Simulation summary

DFT-r2SCAN run on amorphous In-Ga-O with In:Ga = 1:2, In atom (bonded to 6 O at 2.11 to 2.28 Å), defect-free, quenched sample 6 (remark: such values missed their lab check, which had only other elements; a learned potential made the glass) finished: C_Q(¹¹⁵In) = 183 MHz, quadrupolar asymmetry = 0.13
LAK on r2SCAN geometries run on amorphous 5:1:3 indium-gallium-zinc oxide, In atom (bonded to 5 O; 2.83 Å from the defect) at an O vacancy holding one H (charge -1; as H on metal; the missing O was bonded to 2 In and 2 Zn; nearest metals In at 1.7 Å, In at 2.0 Å, Zn at 2.3 Å, Zn at 2.9 Å and Ga at 3.6 Å) (remark: such values missed their lab check, which had only other elements; a learned potential made the glass; it may ionize in a larger cell; metals trap two of the electrons, and in HSE06 such forms are almost never as stable as charge +1) finished: C_Q(¹¹⁵In) = 248 MHz
HSE06 on r2SCAN geometries run on amorphous In-Zn-O with In:Zn = 2:1, In atom (bonded to 5 O at 2.09 to 2.25 Å), defect-free, quenched sample 6 (remark: such values missed their lab check, which had only other elements; a learned potential made the glass) finished: C_Q(¹¹⁵In) = -230 MHz
LAK on r2SCAN geometries run on amorphous 2:3:1 indium-gallium-zinc oxide, In atom (with a share of the trapped electrons; neighbours O at 2.18, 2.18 and 2.45 Å; nearest metal Zn at 2.77 Å; 3.02 Å from the defect) at interstitial H (charge -1; as a hydroxyl; nearest metals Zn at 2.3 Å, Ga at 2.5 Å, In at 2.7 Å, In at 3.0 Å and Ga at 3.1 Å) (remark: such values missed their lab check, which had only other elements; a learned potential made the glass; it may ionize in a larger cell; metals trap two of the electrons, and in HSE06 such forms are almost never as stable as charge +1; includes a lasting rearrangement of the glass) finished: C_Q(¹¹⁵In) = 281 MHz, quadrupolar asymmetry = 0.67
HSE06 on r2SCAN geometries run on amorphous In-Zn-O with In:Zn = 5:1, In atom (bonded to 6 O at 2.10 to 2.44 Å), defect-free, quenched sample 4 (remark: such values missed their lab check, which had only other elements; a learned potential made the glass) finished: C_Q(¹¹⁵In) = 200 MHz
HSE06 on r2SCAN geometries run on amorphous In-Ga-O with In:Ga = 2:1, In atom (bonded to 5 O and 1 H; to 6 O without the defect; 2.28 Å from the defect) at an O vacancy holding one H (charge -1; as H on metal; the missing O was bonded to 2 In and 2 Ga; nearest metals In at 1.9 Å, Ga at 1.9 Å, Ga at 2.1 Å, In at 2.6 Å and Ga at 3.5 Å) (remark: such values missed their lab check, which had only other elements; a learned potential made the glass; metals trap two of the electrons, and in HSE06 such forms are almost never as stable as charge +1) finished: C_Q(¹¹⁵In) = -237 MHz
DFT-r2SCAN run on amorphous 1:1:2 indium-gallium-zinc oxide, In atom (bonded to 5 O; 2.69 Å from the defect) at interstitial H (charge +1; as a hydroxyl; nearest metals Ga at 2.5 Å, In at 2.6 Å, In at 2.7 Å, Ga at 2.9 Å and Zn at 3.0 Å) (remark: such values missed their lab check, which had only other elements; a learned potential made the glass) finished: C_Q(¹¹⁵In) = -244 MHz, quadrupolar asymmetry = 0.41
HSE06 on r2SCAN geometries run on amorphous In-Zn-O with In:Zn = 1:3, In atom (bonded to 6 O; 2.76 Å from the defect) at interstitial H (charge +1; as a hydroxyl; nearest metals Zn at 2.3 Å, Zn at 2.5 Å, In at 2.8 Å, In at 2.8 Å and In at 3.0 Å) (remark: such values missed their lab check, which had only other elements; a learned potential made the glass; includes a lasting rearrangement of the glass) finished: C_Q(¹¹⁵In) = 29 MHz
HSE06 on r2SCAN geometries run on amorphous In-Ga-O with In:Ga = 1:1, In atom (neighbours O at 2.06, 2.10 and 2.10 Å; H at 1.68 Å; nearest metal Ga at 3.39 Å; 1.68 Å from the defect) at interstitial H (charge -1; as H on metal; nearest metals In at 1.7 Å, Ga at 2.7 Å, In at 2.8 Å, Ga at 2.8 Å and Ga at 3.4 Å) (remark: such values missed their lab check, which had only other elements; a learned potential made the glass; usually not the lowest form at this charge) finished: C_Q(¹¹⁵In) = -467 MHz, quadrupolar asymmetry = 0.19
LAK on r2SCAN geometries run on amorphous In-Ga-Zn oxide (In:Ga:Zn = 10:1:1), In atom (bonded to 4 O; to 5 O without the defect; 2.34 Å from the defect) at an O vacancy (charge +2; the missing O was bonded to 3 In and 1 Ga; nearest metals Ga at 2.2 Å, In at 2.3 Å, In at 2.8 Å and Ga at 3.9 Å) (remark: such values missed their lab check, which had only other elements; a learned potential made the glass; includes a lasting rearrangement of the glass) finished: C_Q(¹¹⁵In) = -172 MHz
LAK on r2SCAN geometries run on amorphous 2:1:3 indium-gallium-zinc oxide, In atom (neighbours O at 2.06, 2.09, 2.12, 2.19 and 2.44 Å; nearest metal Ga at 3.40 Å; 2.34 Å from the defect) at an O vacancy (charge +2; the missing O was bonded to 2 In and 2 Zn; nearest metals In at 2.3 Å, In at 2.6 Å, Zn at 2.7 Å, Zn at 3.0 Å and Zn at 3.1 Å) (remark: such values missed their lab check, which had only other elements; a learned potential made the glass; the sign means little, as η is near 1) finished: C_Q(¹¹⁵In) = -140 MHz, quadrupolar asymmetry = 0.98
HSE06 on r2SCAN geometries run on amorphous In-Ga-Zn oxide (In:Ga:Zn = 3:2:1), In atom (bonded to 5 O; 2.50 Å from the defect) at interstitial H (charge -1; as a hydroxyl; nearest metals In at 2.4 Å, Zn at 2.4 Å, In at 2.5 Å, Ga at 2.6 Å and In at 3.1 Å) (remark: such values missed their lab check, which had only other elements; a learned potential made the glass; metals trap two of the electrons, and in HSE06 such forms are almost never as stable as charge +1) finished: C_Q(¹¹⁵In) = 106 MHz
LAK on r2SCAN geometries run on amorphous In-Zn-O with In:Zn = 1:2, In atom (bonded to 6 O; 3.63 Å from the defect) at two interstitial H from a split H2 (charge 0; as one H on metal and a hydroxyl; the metals nearest to either H are Zn at 1.6 Å, Zn at 2.4 Å, Zn at 2.4 Å, Zn at 2.5 Å and In at 2.6 Å) (remark: such values missed their lab check, which had only other elements; a learned potential made the glass) finished: C_Q(¹¹⁵In) = 199 MHz
LAK on r2SCAN geometries run on amorphous 5:1:6 indium-gallium-zinc oxide, In atom (with a share of the trapped electrons; neighbours O at 2.16, 2.18 and 2.21 Å; nearest metal Zn at 3.06 Å; 2.33 Å from the defect) at an O vacancy holding two H (charge 0; as one H on metal and a hydroxyl; the missing O was bonded to 2 In and 1 Ga; nearest metals Ga at 1.9 Å, In at 2.3 Å, In at 2.5 Å, Zn at 3.2 Å and Zn at 3.8 Å) (remark: such values missed their lab check, which had only other elements; a learned potential made the glass; it may ionize in a larger cell) finished: C_Q(¹¹⁵In) = -264 MHz, quadrupolar asymmetry = 0.50
DFT-r2SCAN run on amorphous 3:1:2 indium-gallium-zinc oxide, In atom (bonded to 5 O; to 7 O without the defect; 2.63 Å from the defect) at an O vacancy (charge +2; the missing O was bonded to 2 In, 1 Ga and 1 Zn; nearest metals In at 2.0 Å, Ga at 2.1 Å, In at 2.6 Å, Zn at 2.8 Å and Zn at 3.2 Å) (remark: such values missed their lab check, which had only other elements; a learned potential made the glass; includes a lasting rearrangement of the glass) finished: C_Q(¹¹⁵In) = 286 MHz, quadrupolar asymmetry = 0.33
LAK on r2SCAN geometries run on InGaZnO4 (amorphous), In atom (neighbours O at 2.15, 2.17, 2.19, 2.40 and 2.59 Å; H at 1.71 Å; nearest metal Zn at 3.00 Å; 1.71 Å from the defect) at an O vacancy holding one H (charge -1; as H on metal; the missing O was bonded to 1 In and 2 Ga; nearest metals Ga at 1.7 Å, Ga at 1.8 Å, In at 2.4 Å, Zn at 2.8 Å and Zn at 3.2 Å) (remark: such values missed their lab check, which had only other elements; a learned potential made the glass; metals trap two of the electrons, and in HSE06 such forms are almost never as stable as charge +1) finished: C_Q(¹¹⁵In) = -448 MHz, quadrupolar asymmetry = 0.65
LAK on r2SCAN geometries run on amorphous In-Ga-O with In:Ga = 3:1, In atom (bonded to 5 O; 3.60 Å from the defect) at an O vacancy with one H 2.3 Å away (charge -1; as H on metal; the missing O was bonded to 3 In; the metals nearest to the vacant site are In at 1.3 Å, In at 2.0 Å, In at 2.5 Å, In at 3.7 Å and In at 3.8 Å) (remark: such values missed their lab check, which had only other elements; a learned potential made the glass; the structure isn't a minimum in HSE06; it may ionize in a larger cell; metals trap two of the electrons, and in HSE06 such forms are almost never as stable as charge +1) finished: C_Q(¹¹⁵In) = -189 MHz
LAK on r2SCAN geometries run on amorphous 1:4:1 indium-gallium-zinc oxide, In atom (bonded to 5 O and 1 H; to 5 O without the defect; 2.10 Å from the defect) at interstitial H (charge -1; as H on metal; nearest metals In at 1.9 Å, In at 2.1 Å, Ga at 2.8 Å, In at 3.0 Å and Ga at 3.0 Å) (remark: such values missed their lab check, which had only other elements; a learned potential made the glass; usually not the lowest form at this charge) finished: C_Q(¹¹⁵In) = 118 MHz
DFT-r2SCAN run on amorphous In-Ga-Zn oxide (In:Ga:Zn = 1:2:1), In atom (bonded to 5 O at 2.08 to 2.27 Å), defect-free, quenched sample 7 (remark: such values missed their lab check, which had only other elements; a learned potential made the glass) finished: C_Q(¹¹⁵In) = -162 MHz, quadrupolar asymmetry = 0.88
LAK on r2SCAN geometries run on amorphous 2:1:2 indium-gallium-zinc oxide, In atom (with a share of the trapped electrons; neighbours O at 2.17, 2.21, 2.28, 2.29 and 2.33 Å; nearest metal In at 2.84 Å; 3.04 Å from the defect) at interstitial H (charge -1; as a hydroxyl; nearest metals Zn at 2.5 Å, In at 2.7 Å, In at 2.8 Å, In at 3.0 Å and Zn at 3.1 Å) (remark: such values missed their lab check, which had only other elements; a learned potential made the glass; metals trap two of the electrons, and in HSE06 such forms are almost never as stable as charge +1; includes a lasting rearrangement of the glass) finished: C_Q(¹¹⁵In) = -109 MHz, quadrupolar asymmetry = 0.42
DFT-r2SCAN run on amorphous 2:1:1 indium-gallium-zinc oxide, In atom (bonded to 6 O; 2.68 Å from the defect) at an O vacancy holding two H (charge +2; as one H on metal and a hydroxyl; the missing O was bonded to 1 In, 2 Ga and 1 Zn; nearest metals Ga at 1.7 Å, Zn at 2.0 Å, In at 2.2 Å, Ga at 2.9 Å and In at 3.8 Å) (remark: such values missed their lab check, which had only other elements; a learned potential made the glass) finished: C_Q(¹¹⁵In) = -197 MHz, quadrupolar asymmetry = 0.62
DFT-r2SCAN run on amorphous In-Ga-Zn oxide (In:Ga:Zn = 4:1:1), In atom (neighbours O at 2.13, 2.16, 2.20, 2.25 and 2.28 Å; H at 1.78 Å; nearest metal In at 3.21 Å; 1.78 Å from the defect) at an O vacancy holding two H (charge 0; as two H on metals; the missing O was bonded to 3 In; nearest metals In at 2.1 Å, In at 2.2 Å, In at 2.2 Å, In at 3.0 Å and In at 3.4 Å) (remark: such values missed their lab check, which had only other elements; a learned potential made the glass) finished: C_Q(¹¹⁵In) = -282 MHz, quadrupolar asymmetry = 0.47
DFT-r2SCAN run on In2O3 (amorphous), In atom (bonded to 6 O; to 5 O without the defect; 2.83 Å from the defect) at interstitial H (charge -1; as a hydroxyl; nearest metals In at 2.5 Å, In at 2.6 Å, In at 2.8 Å, In at 2.8 Å and In at 3.0 Å) (remark: such values missed their lab check, which had only other elements; a learned potential made the glass; it may ionize in a larger cell; metals trap two of the electrons, and in HSE06 such forms are almost never as stable as charge +1; includes a lasting rearrangement of the glass) finished: C_Q(¹¹⁵In) = 309 MHz, quadrupolar asymmetry = 0.50
DFT-r2SCAN run on amorphous In-Zn oxide (In:Zn = 1:5), In atom (bonded to 5 O; 2.84 Å from the defect) at an O vacancy holding one H (charge +1; as H on metal; the missing O was bonded to 2 In and 2 Zn; nearest metals Zn at 2.0 Å, In at 2.2 Å, Zn at 2.3 Å, In at 2.4 Å and In at 2.8 Å) (remark: such values missed their lab check, which had only other elements; a learned potential made the glass) finished: C_Q(¹¹⁵In) = 300 MHz, quadrupolar asymmetry = 0.75
HSE06 on r2SCAN geometries run on amorphous In-Ga-Zn oxide (In:Ga:Zn = 3:1:1), In atom (bonded to 6 O; 3.26 Å from the defect) at interstitial H (charge -1; as a hydroxyl; nearest metals In at 2.7 Å, In at 2.7 Å, In at 2.7 Å, In at 2.8 Å and Ga at 3.1 Å) (remark: such values missed their lab check, which had only other elements; a learned potential made the glass; metals trap two of the electrons, and in HSE06 such forms are almost never as stable as charge +1; includes a lasting rearrangement of the glass; the sign means little, as η is near 1) finished: C_Q(¹¹⁵In) = 205 MHz
LAK on r2SCAN geometries run on amorphous In-Ga-Zn oxide (In:Ga:Zn = 1:3:6), In atom (bonded to 6 O; 3.71 Å from the defect) at interstitial H (charge +1; as a hydroxyl; nearest metals Zn at 2.4 Å, Zn at 2.4 Å, Zn at 2.5 Å, Ga at 2.6 Å and Zn at 2.6 Å) (remark: such values missed their lab check, which had only other elements; a learned potential made the glass) finished: C_Q(¹¹⁵In) = -289 MHz